Relaxed structures from a DFT study of these cases:
- a C dangling bond (backed by three Si, a C adatom over a second-layer C) with added Cl near the interface of SiO2 on the polar faces of 4H-SiC
- a C dangling bond (backed by three Si, a C adatom over a second-layer C) near the interface of SiO2 on the polar faces of 4H-SiC

They can include metastable forms and reference structures, such as a clean host or a free molecule. Learned potentials proposed many of the starting structures, and made any amorphous part.

A periodic cell (C91ClH7O63Si120), relaxed in r2SCAN:
282
Lattice="11.0972 0 0 -0.4268 11.089 0 -0.8096 0.6209 25.9901" pbc="T T T"
C 4.067 4.623 0.502
C 4.932 1.624 0.646
C 3.178 7.615 0.619
C 7.965 1.029 0.726
C 0.977 5.292 0.721
C 6.163 6.852 0.693
C 8.279 9.014 0.696
C 2.321 10.55 0.749
C 10.854 0.102 0.754
C 1.89 2.373 0.751
C 10.018 3.042 0.777
C 7.038 3.879 0.768
C 9.187 6.055 0.814
C 0.188 8.278 0.791
C 5.306 9.807 0.778
Si 3.629 2.888 1.23
Si 2.76 5.843 1.161
Si 6.6 2.164 1.337
Si 5.744 5.12 1.286
Si 7.858 7.31 1.346
Si 4.883 8.075 1.324
Si 1.901 8.808 1.331
Si 7.037 10.31 1.261
Si 1.463 0.652 1.368
Si 0.61 3.57 1.374
Si 8.742 4.306 1.384
Si -0.22 6.576 1.427
Si 9.987 9.489 1.366
Si 4.036 11.032 1.356
Si 9.637 1.354 1.485
C 2.757 5.836 3.116
C 1.475 0.661 3.249
C 6.601 2.143 3.225
C 3.626 2.891 3.156
C 5.736 5.104 3.187
C 7.881 7.311 3.228
C 4.885 8.064 3.208
C 1.911 8.797 3.221
C 10.006 9.513 3.248
C 7.04 10.304 3.182
C 4.04 11.028 3.234
C 9.608 1.38 3.32
C 0.625 3.601 3.253
C 8.741 4.348 3.256
C -0.214 6.564 3.28
Si 3.191 1.171 3.848
Si 5.317 3.379 3.833
Si 2.347 4.119 3.812
Si 7.445 5.587 3.846
Si 4.456 6.334 3.814
Si 1.504 7.065 3.841
Si 6.598 8.564 3.828
Si 6.177 0.421 3.851
Si 0.216 1.888 3.91
Si 8.305 2.624 3.88
Si 10.452 4.836 3.882
Si 9.588 7.797 3.878
Si 3.613 9.299 3.855
Si 0.626 10.019 3.868
Si 8.732 10.743 3.887
C 6.178 0.413 5.744
C 5.322 3.376 5.734
C 2.352 4.121 5.725
C 7.45 5.592 5.738
C 4.463 6.34 5.719
C 1.502 7.069 5.737
C 6.598 8.562 5.728
C 3.192 1.169 5.751
C 0.209 1.892 5.785
C 8.305 2.626 5.761
C 10.451 4.845 5.76
C 9.593 7.803 5.761
C 3.616 9.3 5.751
C 0.63 10.025 5.764
C 8.732 10.75 5.769
Si 1.49 0.664 6.394
Si 9.587 1.391 6.377
Si 6.594 2.133 6.369
Si 3.622 2.889 6.377
Si 0.649 3.624 6.371
Si 8.736 4.357 6.363
Si 5.737 5.108 6.351
Si 2.772 5.841 6.372
Si -0.207 6.575 6.361
Si 7.873 7.325 6.354
Si 4.893 8.064 6.363
Si 1.917 8.795 6.38
Si 10.018 9.528 6.388
Si 7.023 10.275 6.387
Si 4.046 11.023 6.383
C 9.587 1.39 8.25
C 0.655 3.627 8.249
C 8.74 4.357 8.24
C 5.735 5.114 8.235
C -0.202 6.584 8.237
C 7.871 7.335 8.231
C 1.49 0.67 8.284
C 6.591 2.126 8.252
C 3.626 2.887 8.277
C 2.771 5.843 8.271
C 4.896 8.066 8.26
C 1.919 8.799 8.271
C 10.02 9.537 8.272
C 7.023 10.281 8.28
C 4.046 11.022 8.281
Si 10.049 3.106 8.841
Si 6.998 3.859 8.827
Si 9.172 6.116 8.816
Si 7.884 0.919 8.911
Si 4.893 1.653 8.936
Si 1.924 2.401 8.915
Si 4.044 4.61 8.912
Si 1.065 5.348 8.898
Si 6.173 6.833 8.883
Si 3.199 7.568 8.911
Si 0.209 8.306 8.89
Si 8.306 9.05 8.898
Si 5.319 9.786 8.921
Si 2.344 10.525 8.911
Si -0.652 11.267 8.901
C 10.061 3.097 10.702
C 6.986 3.851 10.675
C 9.172 6.123 10.664
C 7.888 0.926 10.825
C 1.926 2.41 10.819
C 4.049 4.614 10.822
C 1.066 5.348 10.805
C 6.176 6.835 10.781
C 3.204 7.573 10.818
C 0.206 8.306 10.778
C 8.306 9.055 10.794
C 5.321 9.789 10.83
C 2.342 10.529 10.801
C -0.653 11.278 10.793
C 4.892 1.654 10.869
Si 8.733 4.355 11.082
Si 1.487 0.68 11.408
Si 9.6 1.425 11.447
Si 0.623 3.621 11.431
Si 5.781 5.098 11.389
Si -0.242 6.573 11.371
Si 7.893 7.308 11.377
Si 1.909 8.806 11.416
Si 10.025 9.549 11.395
Si 6.617 2.17 11.45
Si 3.616 2.906 11.505
Si 2.776 5.849 11.452
Si 4.911 8.064 11.467
Si 7.03 10.286 11.451
Si 4.035 11.004 11.488
C 8.732 4.336 12.805
C 1.491 0.686 13.265
C 5.83 5.092 13.275
C -0.264 6.549 13.264
C 7.916 7.287 13.27
C 1.89 8.807 13.291
C 10.029 9.563 13.267
C 7.03 10.289 13.349
C 9.601 1.444 13.428
C 6.636 2.187 13.387
C 0.589 3.626 13.37
C 2.796 5.867 13.36
C 4.928 8.06 13.414
C 4.033 10.991 13.417
C 3.601 2.931 13.479
Si 10.245 4.806 13.742
Si 7.654 5.467 13.771
Si 9.613 7.819 13.84
Si 8.386 2.867 13.858
Si 4.566 6.306 13.938
Si 1.434 7.083 13.889
Si 0.628 10.055 13.888
Si 6.18 0.446 13.989
Si 3.172 1.156 13.979
Si 0.239 1.883 13.987
Si 5.373 3.427 13.984
Si 2.253 4.205 14.04
Si 6.671 8.531 13.97
Si 3.564 9.226 14.04
Si 8.743 10.769 13.957
C 8.879 4.461 15.055
H 1.25 7.157 15.333
O 9.552 7.926 15.472
O 0.661 10.229 15.534
O 6.067 0.518 15.607
O 2.946 1.035 15.609
O 0.425 1.688 15.646
O 5.567 3.651 15.616
O 1.944 4.5 15.646
O 4.799 6.165 15.569
O 6.995 8.539 15.604
O 8.745 10.484 15.591
O 3.318 8.957 15.655
Si 1.507 0.566 16.228
Si 8.495 8.964 16.153
Si 5.175 4.919 16.555
Cl 9.277 4.658 16.724
Si 2.364 5.142 17.086
O 2.437 6.758 17.082
Si 3.056 8.26 17.115
Si 6.172 0.801 17.186
H 10.315 2.035 17.184
O 7.385 1.838 17.436
O 3.833 4.532 17.369
O 6.194 5.304 17.748
O 8.747 8.842 17.72
O 4.818 1.493 17.775
O 4.514 8.198 17.793
O 1.181 11.512 17.828
O 6.023 10.436 17.862
O 9.97 1.704 18.021
O 2.057 9.115 18.065
O 1.469 4.63 18.331
Si 8.519 2.136 18.552
Si 5.528 9.107 18.648
Si 1.432 10.332 18.94
O 8.82 6.443 18.969
Si 8.326 7.984 19.025
O 8.454 3.665 19.084
O 6.72 8.118 19.092
Si 4.439 2.244 19.171
O 2.857 2.583 19.274
Si 5.709 5.098 19.328
O 5.322 3.539 19.484
O 0.01 10.024 19.635
Si 1.788 3.731 19.655
H 4.612 5.991 19.688
O 8.172 1.173 19.811
Si 8.477 5.098 19.827
O 4.782 9.596 19.977
O 0.368 3.147 20.177
O 2.436 10.676 20.186
O 4.869 1.201 20.323
O 6.959 5.356 20.335
O 8.975 8.669 20.323
Si 3.989 10.79 20.689
O 2.404 4.605 20.904
Si -1.004 9.699 20.853
O 9.601 4.945 20.973
Si 8.667 1.088 21.339
Si -0.62 3.638 21.381
O 9.329 10.983 21.468
O 9.45 2.454 21.735
O 1.036 6.641 21.765
O -0.177 8.991 22.049
Si 1.634 5.197 22.207
O 4.472 10.668 22.234
O 7.335 0.876 22.253
O 0.397 4.17 22.557
Si 0.209 7.611 22.76
Si 5.594 11.486 23.087
O 9.962 6.815 23.223
O 2.527 5.482 23.525
O 5.219 1.545 23.86
O 1.166 7.893 24.042
O 8.839 4.452 24.093
O 4.124 3.686 24.226
O 9.78 2.027 24.313
O 5.082 5.978 24.307
O 3.951 8.179 24.263
O 6.695 8.219 24.274
O 2.39 10.106 24.328
O 8.695 10.376 24.331
O 6.127 10.604 24.319
O -0.002 11.215 24.329
O 2.615 1.577 24.364
Si 9.592 5.871 24.472
Si 3.686 5.16 24.611
Si 4.069 2.193 24.757
Si 5.331 7.5 24.814
Si 2.455 8.551 24.759
Si 7.314 9.651 24.834
Si 1.499 11.307 24.897
Si 9.633 11.617 24.879
Si 8.806 3.113 25.039
O 7.457 2.124 25.317
O -0.09 5.653 25.282
O 8.547 6.748 25.357
H 1.001 3.007 25.645
H 6.262 4.489 25.664
H -0.641 8.851 25.686
H 4.461 10.438 25.677

A periodic cell (C91ClH7O63Si120, charge +1, net moment 1 μB), relaxed in r2SCAN:
282
Lattice="11.0972 0 0 -0.4268 11.089 0 -0.8096 0.6209 25.9901" pbc="T T T"
C 4.05 4.635 0.512
C 3.159 7.624 0.635
C 7.948 1.04 0.746
C 4.921 1.633 0.654
C 0.96 5.301 0.736
C 6.147 6.862 0.709
C 8.264 9.027 0.711
C 10.838 0.112 0.77
C 1.873 2.382 0.767
C 10 3.05 0.793
C 7.021 3.889 0.788
C 9.171 6.066 0.823
C 0.17 8.288 0.812
C 5.292 9.814 0.791
C 2.305 10.559 0.765
Si 3.614 2.898 1.236
Si 2.742 5.852 1.174
Si 5.726 5.129 1.299
Si 4.866 8.083 1.338
Si 1.883 8.817 1.345
Si 7.021 10.32 1.276
Si 1.446 0.661 1.381
Si 6.583 2.174 1.354
Si 0.592 3.578 1.388
Si 8.725 4.316 1.397
Si -0.238 6.584 1.441
Si 7.842 7.32 1.358
Si 9.97 9.499 1.382
Si 4.022 11.042 1.365
Si 9.621 1.364 1.5
C 2.738 5.842 3.138
C 6.582 2.151 3.247
C 3.607 2.898 3.172
C 5.717 5.111 3.206
C 7.863 7.317 3.246
C 4.867 8.07 3.227
C 1.892 8.804 3.239
C 7.022 10.311 3.204
C 4.023 11.035 3.249
C 1.454 0.669 3.266
C 9.588 1.389 3.34
C 0.604 3.609 3.272
C 8.723 4.356 3.276
C -0.236 6.571 3.3
C 9.986 9.521 3.269
Si 5.297 3.387 3.848
Si 2.324 4.125 3.826
Si 4.437 6.338 3.83
Si 6.581 8.569 3.844
Si 6.159 0.43 3.867
Si 3.171 1.177 3.856
Si 0.196 1.896 3.926
Si 8.286 2.633 3.9
Si 10.431 4.844 3.901
Si 7.426 5.593 3.864
Si 1.482 7.071 3.856
Si 9.569 7.804 3.896
Si 3.594 9.305 3.865
Si 0.605 10.026 3.881
Si 8.714 10.754 3.906
C 2.323 4.124 5.747
C 4.443 6.339 5.743
C 6.158 0.421 5.769
C 3.169 1.171 5.763
C 0.186 1.899 5.808
C 8.284 2.636 5.79
C 5.3 3.381 5.756
C 10.426 4.85 5.789
C 7.431 5.595 5.766
C 1.474 7.072 5.761
C 9.571 7.809 5.786
C 6.582 8.563 5.753
C 3.595 9.301 5.764
C 0.608 10.029 5.78
C 8.712 10.763 5.796
Si 1.467 0.668 6.402
Si 9.568 1.405 6.405
Si 6.574 2.144 6.393
Si 3.596 2.891 6.382
Si 0.618 3.628 6.397
Si 8.714 4.362 6.393
Si 5.721 5.106 6.376
Si 2.747 5.844 6.382
Si -0.237 6.578 6.389
Si 7.857 7.324 6.381
Si 4.872 8.066 6.372
Si 1.894 8.798 6.388
Si 9.997 9.536 6.402
Si 7.003 10.279 6.4
Si 4.023 11.024 6.386
C 1.463 0.67 8.297
C 9.566 1.41 8.295
C 6.572 2.14 8.293
C 3.594 2.885 8.281
C 0.615 3.628 8.293
C 8.717 4.361 8.286
C 5.722 5.105 8.277
C 2.744 5.845 8.282
C -0.239 6.582 8.282
C 7.857 7.325 8.274
C 4.873 8.066 8.272
C 1.893 8.799 8.283
C 9.996 9.543 8.293
C 7.003 10.281 8.298
C 4.02 11.02 8.286
Si 7.862 0.916 8.924
Si 4.862 1.651 8.927
Si 1.893 2.399 8.92
Si 10.006 3.13 8.913
Si 7.004 3.866 8.891
Si 4.012 4.606 8.906
Si 1.042 5.351 8.917
Si 9.142 6.094 8.886
Si 6.148 6.837 8.896
Si 3.175 7.569 8.914
Si 0.184 8.31 8.901
Si 8.285 9.048 8.91
Si 5.295 9.786 8.921
Si 2.317 10.525 8.912
Si -0.677 11.272 8.914
C 7.866 0.919 10.839
C 4.853 1.645 10.847
C 1.893 2.404 10.824
C 10.009 3.131 10.829
C 7.001 3.858 10.788
C 4.007 4.603 10.806
C 1.043 5.35 10.827
C 9.139 6.089 10.779
C 6.147 6.837 10.796
C 3.179 7.574 10.826
C 0.181 8.311 10.79
C 8.284 9.048 10.813
C 5.295 9.788 10.832
C 2.31 10.528 10.804
C -0.683 11.281 10.815
Si 1.46 0.677 11.415
Si 6.564 2.136 11.428
Si 8.708 4.363 11.356
Si 5.716 5.102 11.363
Si -0.249 6.587 11.392
Si 7.856 7.316 11.398
Si 1.886 8.809 11.421
Si 10.002 9.547 11.406
Si 7.002 10.277 11.449
Si 9.573 1.415 11.466
Si 3.586 2.893 11.482
Si 0.624 3.625 11.461
Si 2.754 5.852 11.451
Si 4.882 8.07 11.471
Si 4.002 10.996 11.475
C 8.797 4.373 13.244
C 5.719 5.089 13.217
C 1.459 0.683 13.273
C 6.546 2.124 13.33
C -0.247 6.591 13.271
C 7.872 7.308 13.311
C 1.874 8.819 13.297
C 10.006 9.554 13.278
C 7.005 10.284 13.342
C 3.591 2.903 13.433
C 0.64 3.621 13.394
C 2.774 5.87 13.361
C 4.901 8.068 13.419
C 3.994 10.973 13.401
C 9.582 1.424 13.471
Si 7.398 5.584 13.765
Si 8.23 2.637 13.87
Si -0.599 4.894 13.904
Si 4.512 6.321 13.935
Si 1.444 7.11 13.903
Si 9.596 7.823 13.872
Si 0.609 10.053 13.904
Si 6.123 0.397 13.97
Si 3.151 1.144 13.968
Si 0.239 1.885 14.024
Si 5.32 3.404 13.957
Si 2.32 4.182 14.042
Si 6.626 8.56 14
Si 3.538 9.226 14.05
Si 8.719 10.746 13.959
C 8.075 4.217 14.759
H 1.256 7.156 15.346
O 4.833 6.161 15.547
O 9.52 7.958 15.493
O 0.659 10.223 15.546
O 6.048 0.45 15.58
O 2.959 1.024 15.598
O 5.433 3.608 15.583
O 6.971 8.573 15.623
O 8.72 10.518 15.587
O 0.447 1.676 15.672
O 2.173 4.418 15.659
O 3.313 8.944 15.661
Cl 10.371 4.958 15.967
Si 1.537 0.548 16.248
Si 8.471 9.011 16.169
Si 5.203 4.909 16.534
Si 2.433 5.12 17.113
O 2.438 6.738 17.068
Si 3.069 8.238 17.127
Si 6.22 0.74 17.156
H 10.438 1.827 17.161
O 7.453 1.771 17.307
O 3.924 4.618 17.474
O 6.324 5.253 17.636
O 8.758 8.961 17.726
O 4.885 1.444 17.755
O 4.534 8.168 17.788
O 6.078 10.385 17.847
O 1.234 11.5 17.842
O 10.009 1.512 17.968
O 2.075 9.093 18.073
O 1.518 4.559 18.319
Si 8.6 2.15 18.392
O 8.729 3.769 18.508
Si 5.577 9.054 18.639
O 8.966 6.483 18.7
Si 8.393 7.979 18.96
O 6.778 8.05 19.038
Si 1.474 10.316 18.961
Si 4.57 2.208 19.16
Si 5.91 5.025 19.241
O 3.011 2.603 19.289
O 5.522 3.467 19.405
Si 8.72 5.071 19.476
Si 1.893 3.698 19.663
H 4.861 5.927 19.7
O 0.056 10.014 19.658
O 8.139 1.446 19.776
O 4.856 9.55 19.979
O 7.248 5.227 20.13
O 0.539 2.986 20.197
O 2.509 10.656 20.178
O 4.976 1.152 20.303
O 9.039 8.586 20.294
O 9.824 4.864 20.63
Si 4.062 10.755 20.683
Si 10.084 9.694 20.832
O 2.433 4.663 20.877
Si 8.657 1.168 21.281
Si -0.509 3.595 21.292
O 9.243 10.989 21.313
O 9.518 2.477 21.719
O 1.044 6.703 21.76
O -0.235 9.031 22.087
O 7.343 0.935 22.219
Si 1.648 5.253 22.179
O 4.523 10.653 22.232
O 0.413 4.213 22.496
Si 0.187 7.639 22.767
Si 5.617 11.521 23.077
O 9.957 6.797 23.211
O 2.527 5.514 23.513
O 5.205 1.565 23.835
O 8.821 4.463 24.109
O 1.133 7.915 24.059
O 4.103 3.701 24.235
O 9.748 2.032 24.322
O 5.075 5.99 24.323
O 3.928 8.182 24.279
O 6.669 8.246 24.29
O 2.378 10.117 24.343
O 8.701 10.372 24.343
O 6.154 10.657 24.32
O -0.012 11.241 24.341
O 2.609 1.587 24.377
Si 9.58 5.88 24.48
Si 3.672 5.178 24.612
Si 4.065 2.204 24.756
Si 5.313 7.513 24.828
Si 2.432 8.562 24.773
Si 7.308 9.67 24.845
Si 1.488 11.321 24.909
Si 9.62 11.627 24.892
Si 8.784 3.124 25.052
O 7.43 2.142 25.337
O -0.104 5.664 25.296
O 8.54 6.767 25.365
H 0.981 3.016 25.661
H 6.243 4.498 25.683
H -0.661 8.861 25.706
H 4.453 10.445 25.688

A periodic cell (C91ClH7O63Si120, charge +2), relaxed in r2SCAN:
282
Lattice="11.0972 0 0 -0.4268 11.089 0 -0.8096 0.6209 25.9901" pbc="T T T"
C 4.053 4.635 0.512
C 3.164 7.625 0.635
C 7.952 1.04 0.745
C 4.923 1.634 0.656
C 0.964 5.301 0.736
C 6.151 6.863 0.709
C 8.269 9.026 0.712
C 10.842 0.112 0.771
C 1.877 2.383 0.768
C 10.004 3.051 0.793
C 7.025 3.889 0.788
C 9.176 6.066 0.825
C 0.175 8.289 0.813
C 5.296 9.815 0.793
C 2.309 10.56 0.765
Si 3.618 2.899 1.235
Si 2.747 5.854 1.171
Si 5.731 5.13 1.296
Si 4.871 8.084 1.336
Si 1.889 8.818 1.344
Si 7.026 10.321 1.273
Si 1.45 0.661 1.38
Si 6.587 2.175 1.352
Si 0.596 3.579 1.385
Si 8.73 4.317 1.396
Si -0.233 6.585 1.44
Si 7.846 7.32 1.357
Si 9.974 9.5 1.38
Si 4.025 11.043 1.364
Si 9.625 1.365 1.499
C 2.743 5.843 3.138
C 6.587 2.152 3.248
C 3.611 2.9 3.173
C 5.722 5.111 3.207
C 7.868 7.318 3.248
C 4.872 8.071 3.228
C 1.897 8.805 3.24
C 7.027 10.311 3.205
C 1.459 0.669 3.268
C 9.593 1.39 3.341
C 0.609 3.61 3.273
C 8.727 4.356 3.277
C -0.23 6.572 3.301
C 9.991 9.522 3.271
C 4.028 11.036 3.251
Si 5.302 3.388 3.844
Si 2.33 4.126 3.822
Si 4.442 6.339 3.826
Si 6.586 8.57 3.841
Si 6.164 0.431 3.863
Si 3.176 1.179 3.853
Si 0.201 1.897 3.922
Si 8.29 2.634 3.896
Si 10.436 4.844 3.897
Si 7.431 5.594 3.86
Si 1.488 7.072 3.853
Si 9.574 7.804 3.892
Si 3.6 9.306 3.863
Si 0.611 10.027 3.878
Si 8.719 10.754 3.902
C 2.329 4.125 5.749
C 4.449 6.341 5.744
C 6.164 0.422 5.77
C 3.176 1.172 5.766
C 0.192 1.899 5.809
C 8.29 2.636 5.791
C 5.306 3.382 5.758
C 10.432 4.851 5.79
C 7.436 5.596 5.767
C 1.481 7.073 5.762
C 9.577 7.809 5.787
C 6.587 8.564 5.754
C 3.601 9.303 5.766
C 0.614 10.03 5.782
C 8.718 10.762 5.796
Si 1.474 0.668 6.397
Si 9.573 1.404 6.397
Si 6.579 2.144 6.387
Si 3.603 2.893 6.378
Si 0.625 3.628 6.39
Si 8.72 4.363 6.384
Si 5.725 5.108 6.37
Si 2.754 5.845 6.377
Si -0.23 6.58 6.381
Si 7.862 7.326 6.374
Si 4.878 8.068 6.369
Si 1.901 8.799 6.384
Si 10.003 9.536 6.397
Si 7.009 10.28 6.396
Si 4.029 11.026 6.384
C 1.471 0.671 8.299
C 9.571 1.409 8.295
C 6.577 2.14 8.295
C 3.603 2.887 8.286
C 0.623 3.629 8.293
C 8.723 4.362 8.285
C 5.727 5.108 8.278
C 2.752 5.846 8.286
C -0.231 6.584 8.282
C 7.863 7.328 8.274
C 4.88 8.068 8.276
C 1.901 8.8 8.286
C 10.003 9.544 8.294
C 7.008 10.283 8.3
C 4.027 11.023 8.292
Si 7.867 0.917 8.919
Si 4.868 1.653 8.928
Si 1.904 2.398 8.912
Si 10.013 3.128 8.893
Si 7.005 3.867 8.877
Si 4.02 4.608 8.905
Si 1.051 5.352 8.906
Si 9.149 6.099 8.869
Si 6.154 6.839 8.891
Si 3.182 7.571 8.912
Si 0.193 8.313 8.894
Si 8.291 9.052 8.904
Si 5.301 9.788 8.919
Si 2.325 10.526 8.911
Si -0.669 11.272 8.908
C 7.871 0.921 10.843
C 1.906 2.401 10.825
C 10.015 3.129 10.82
C 7.003 3.859 10.781
C 4.017 4.606 10.819
C 1.052 5.35 10.825
C 9.147 6.094 10.773
C 6.154 6.838 10.799
C 3.187 7.575 10.831
C 0.19 8.315 10.793
C 8.292 9.052 10.814
C 5.302 9.79 10.836
C 2.319 10.529 10.809
C -0.673 11.281 10.816
C 4.861 1.65 10.863
Si 8.708 4.362 11.29
Si 1.47 0.674 11.415
Si 6.573 2.14 11.429
Si 0.636 3.618 11.425
Si 5.728 5.105 11.364
Si -0.237 6.593 11.367
Si 7.863 7.323 11.385
Si 1.897 8.811 11.422
Si 10.008 9.549 11.404
Si 7.008 10.279 11.45
Si 9.579 1.41 11.454
Si 3.593 2.899 11.492
Si 2.764 5.855 11.451
Si 4.889 8.073 11.47
Si 4.01 10.998 11.48
C 8.796 4.366 13.203
C 5.746 5.082 13.236
C 1.47 0.682 13.276
C 6.561 2.144 13.349
C -0.234 6.596 13.277
C 7.886 7.312 13.303
C 1.883 8.82 13.302
C 10.016 9.554 13.28
C 7.013 10.287 13.348
C 0.647 3.607 13.381
C 2.784 5.872 13.369
C 4.911 8.069 13.423
C 4.004 10.98 13.409
C 9.592 1.422 13.471
C 3.587 2.915 13.466
Si -0.589 4.88 13.714
Si 7.422 5.594 13.746
Si 8.251 2.637 13.853
Si 4.525 6.326 13.942
Si 1.466 7.116 13.915
Si 9.6 7.832 13.871
Si 0.618 10.054 13.91
Si 6.134 0.4 13.984
Si 3.158 1.144 13.984
Si 0.246 1.867 14.023
Si 5.323 3.406 13.973
Si 6.632 8.563 14.002
Si 8.725 10.739 13.966
Si 2.304 4.201 14.061
Si 3.549 9.23 14.059
C 8.261 4.271 14.797
H 1.246 7.157 15.355
O 9.526 7.928 15.496
O 6.054 0.455 15.591
O 2.956 1.029 15.611
O 5.492 3.619 15.589
O 4.82 6.157 15.552
O 6.984 8.559 15.622
O 0.658 10.228 15.55
O 8.737 10.5 15.591
O 0.445 1.683 15.672
O 1.97 4.495 15.658
O 3.314 8.944 15.665
Cl 9.753 4.706 15.83
Si 8.482 8.996 16.179
Si 1.536 0.549 16.262
Si 5.184 4.905 16.539
Si 2.389 5.135 17.118
O 2.442 6.75 17.083
Si 3.074 8.252 17.142
Si 6.221 0.745 17.171
H 10.418 1.784 17.166
O 7.456 1.779 17.308
O 3.866 4.558 17.396
O 6.279 5.267 17.654
O 8.766 8.939 17.732
O 4.883 1.446 17.761
O 4.542 8.177 17.789
O 6.089 10.39 17.853
O 1.22 11.504 17.852
O 10.001 1.512 17.992
O 2.076 9.107 18.076
O 1.478 4.576 18.323
Si 8.589 2.146 18.416
O 8.71 3.772 18.513
O 8.943 6.466 18.703
Si 5.577 9.065 18.652
Si 8.388 7.97 18.976
Si 1.463 10.318 18.975
O 6.774 8.057 19.05
Si 4.541 2.209 19.163
O 2.98 2.609 19.263
Si 5.88 5.032 19.265
O 5.482 3.478 19.402
Si 8.697 5.065 19.504
Si 1.867 3.701 19.666
H 4.822 5.934 19.707
O 0.041 10.007 19.655
O 8.12 1.448 19.793
O 4.842 9.566 19.978
O 7.22 5.226 20.146
O 0.514 2.992 20.194
O 2.492 10.657 20.193
O 4.944 1.164 20.312
O 9.044 8.567 20.305
O 9.797 4.857 20.653
Si 4.046 10.761 20.698
Si 10.08 9.686 20.841
O 2.422 4.66 20.872
Si 8.647 1.159 21.297
Si -0.52 3.591 21.311
O 9.23 10.979 21.308
O 9.511 2.466 21.729
O 1.04 6.7 21.759
O -0.229 9.032 22.092
O 7.334 0.927 22.227
Si 1.646 5.252 22.182
O 4.516 10.654 22.24
O 0.412 4.21 22.501
Si 0.191 7.638 22.772
Si 5.611 11.516 23.091
O 9.959 6.799 23.213
O 2.532 5.513 23.509
O 5.205 1.564 23.844
O 8.826 4.463 24.108
O 1.141 7.912 24.06
O 4.105 3.701 24.234
O 9.755 2.034 24.324
O 5.079 5.989 24.322
O 3.934 8.184 24.279
O 6.677 8.244 24.289
O 2.382 10.118 24.342
O 8.701 10.376 24.341
O 6.151 10.65 24.329
O -0.01 11.237 24.341
O 2.607 1.589 24.378
Si 9.582 5.88 24.482
Si 3.676 5.178 24.611
Si 4.063 2.206 24.759
Si 5.319 7.513 24.827
Si 2.439 8.563 24.772
Si 7.312 9.667 24.846
Si 1.49 11.32 24.909
Si 9.624 11.627 24.893
Si 8.788 3.124 25.052
O 7.436 2.141 25.338
O -0.1 5.664 25.297
O 8.543 6.767 25.368
H 0.986 3.016 25.662
H 6.248 4.498 25.683
H -0.656 8.862 25.707
H 4.454 10.446 25.69
